SiO2/Si(001) interface, Si dangling bond (backed by three Si, a model of the Pb1 centre) near the interface, 0.6 Å into the Si from interface 2, total charge 0, reaction: Si-H + HCl → Si-Cl + H2; RPBE + transition-state theory with a kT/h prefactor (remark: one path at one site in one model; not checked against measurements); log10 of the ZPE-corrected forward rate constant in s⁻¹ at 125 °C: 2.3; log10 of the ZPE-corrected forward rate constant in s⁻¹ at 400 °C: 6.9; log10 of the ZPE-corrected reverse rate constant in s⁻¹ at 125 °C: -7.1; log10 of the ZPE-corrected reverse rate constant in s⁻¹ at 400 °C: 1.3
aqueous conversion of [Hf(C2H3O2)(OH)3(H2O)2] (distorted octahedral, singlet, ligand bound by 1 carboxyl O) to [Hf(C2H3O2)(OH)3(H2O)] (octahedral, singlet, ligand bound by 2 carboxyl O), balanced by liquid water; ligand, in any protonation state: acetate; ωB97M-V/SMD//B3LYP-D4 with no outer waters (remark: not checked against measurements); standard-state Gibbs free energy change (25 °C): 1.5 kJ/mol
InP (110) surface, bare before adsorption, with 16.3 × 10¹⁴ Cl atoms/cm² adsorbed, removal of one surface atom as PCl3(g), 1.47 nm² supercell; r2SCAN+rVV10 (remark: not checked against measurements; a rebuilt layer, which a real surface needn't reach; an upper bound); E_removal (easiest site found, any ligands from the surface): 0.78 eV
gas-phase dissociation Al(allyl)3⁻ (rearranged) → Al(allyl)2 + allyl⁻; ωB97M-V//ωB97X-D3(BJ) (remark: not checked against measurements); dissociation energy (T = 0 K): 2.62 eV
clean copper (111) surface, ordered monolayer of C6H6O (R-OH → RO* + ½ H2, R = phenyl), grafting density 5.21 molecules/nm², 2 per simulation cell; optB88-vdW on rev-vdW-DF2 geometries (remark: not checked against measurements); average reaction energy per adsorbate (uncoated surface and gas as reference, negative = favourable): -0.57 eV
amorphous InGaZnO4, O atom (neighbours Ga at 1.83 Å (which has 4 O), In at 2.12 Å (5 O), In at 2.15 Å (5 O); 4.0 Å from the defect) at an O vacancy holding one H (charge +1; as H on metal; the missing O was bonded to 3 In; nearest metals In at 2.0 Å, In at 2.1 Å, In at 2.3 Å, Zn at 3.1 Å and In at 3.1 Å); LAK ΔSCF on r2SCAN geometries (remark: not checked against measurements; a learned potential made the glass; without the cell's charged background, about 0.2 eV higher per unit of positive charge); E_B(O 1s) − ⟨E_B(O 1s, defect-free film)⟩: -0.16 eV
CH3CH2CH3(ads) on Ir(211); rev-vdW-DF2 (remark: this method missed its lab check); adsorption energy E_ads (negative = bound): -0.53 eV; energy of formation from CH4(g) and H2(g): 0.81 eV
Cu_i in amorphous Ru50Ta50, relaxed from the largest voids, site-averaged; DFT (r2SCAN) (remark: a learned potential made the glass); q_Bader(Cu) at the energy minimum: -0.52 e; Bader volume of Cu at its equilibrium site: 12.5 Å3; Cu magmom, relaxed site: 0.0 μB; shortest Cu–X distance (X = any atom), relaxed geometry: 2.43 angstrom
OH-terminated amorphous Al2O3 (7.2 OH nm⁻²), reaction Ru(tmm)(CO)3 → Ru(tmm)(CO)2* + CO (Ru(tmm)(CO)3 = tricarbonyl(trimethylenemethane)ruthenium), 1.11 nm² slab cell, gas phase at 10 Pa; transition-state theory on ωB97M-V//r2SCAN+rVV10 (remark: not checked against measurements; one patch of a glass that a learned potential made; the slab has a lower form); E_a,des of the gaseous product at 250 °C (Arrhenius): 0.21 eV; log10 of the desorption rate constant of the gaseous product in s⁻¹ at 250 °C: 12.5
an isolated pair of neutral Cl and Kr atoms, lowest electronic state found, relative to the separate atoms; scalar-relativistic MP2 (remark: not checked against measurements); interaction energy ΔE_int at 1.5 Å: 18.68 eV; interaction energy ΔE_int at 1.6 Å: 13.10 eV; interaction energy ΔE_int at 1.8 Å: 6.425 eV; interaction energy ΔE_int at 2 Å: 3.053 eV; interaction energy ΔE_int at 2.2 Å: 1.405 eV; interaction energy ΔE_int at 2.4 Å: 0.634 eV
bare TiN(100) slab, tetrakis(dimethylamido)hafnium adsorbed on a full inhibitor layer of pyridine (bound by pyridine → C5H4N* + ½ H2; 4.5 per nm²), less one molecule per cell,, surface cell area 1.78 nm²; optB88-vdW//r2SCAN+rVV10 (remark: not checked against measurements; its electronic state is in doubt); molecular E_ads, negative for exothermic adsorption: -0.87 eV
clean (110) surface of NiAl, surface Ni atom (bonded to 6 Al and 3 Ni, and to S of the adsorbate; 0.2 Å below the adsorbate-free surface's top heavy atom; one of 2 alike) beside reacted SF4 (split into S (on Al and Ni), 2 × F (on Al and Ni) and 2 × F (on Al)), coverage 1.08 × 10¹⁴ cm⁻²; PBEsol ΔSCF on r2SCAN+rVV10 geometries (remark: its lab check passed, but had no case like this; other products may be lower); binding energy E_b of the nickel 2p3/2 level with respect to the Fermi energy after calibration to one experimental line: 852.67 eV; Ni 2p3/2 CLS relative to the substrate component: -0.20 eV
hexagonal gallium(III) nitride, Pd substitutional on Ga (Pd_Ga), total spin moment of 2 μB in the -1 charge state and 1 μB in the -2 charge state; hybrid DFT (HSE06) (remark: such barriers missed their lab check, and real ones can be far lower); E_b,n (classical, CC diagram, q = -1 before capture): 0.04 eV; Marcus barrier height for electron trapping at the defect with charge -1: 0.04 eV
pristine Mo(110), reaction CHO2* → CHO* + O* at a full inhibitor layer of HCOOH (bound by HCOOH → CHO2* + ½ H2; 7.2 per nm²), surface cell area 1.54 nm²; RPBE//r2SCAN+rVV10 (remark: r2SCAN+rVV10 missed its lab check on layers' densities and losses); activation energy (E_act): 1.81 eV
polar orthorhombic (Pca21) HfO2 with Al on 6.25% of the cation sites and compensating vacancies on 1.56% of the O sites, with the dopants filling adjacent cation planes in turn, normal to the polar phase's b axis, zero stress, Hf30Al2O63 supercell, homogeneous switching with the polar and spacer layers exchanging roles; DFT-PBEsol (remark: not checked against measurements); total energy change on polarization reversal with the dopant configuration frozen: 9.3 meV per formula unit; P_sp (half the switching charge along c): 44.9 μC cm⁻²
diamond cubic Si (Fd-3m), interstitial C next to interstitial O, charge +1, spin 1/2, about Cs symmetry, nucleus: Si with 4 Si at 2.32 to 2.36 Å, 3.42 Å from the atom with the most spin, mean of 2 alike; hybrid DFT (HSE06) (remark: sensitive to the k-mesh; rough, as it's sensitive to the k-mesh; the isotropic part lacks core polarization); isotropic part of the ²⁹Si hyperfine tensor: -26.2 MHz; anisotropic ²⁹Si hyperfine constant b (A∥ = a + 2b): -5.37 MHz